Simulation summary

compound  symmetry  system  theory  substitutional energy [eV]
CdZn2O3  P3m1  In substituting for Cd (site 2 of 2), 1 in 6  PET-MAD-S 1.6 (machine-learned potential)  -1.26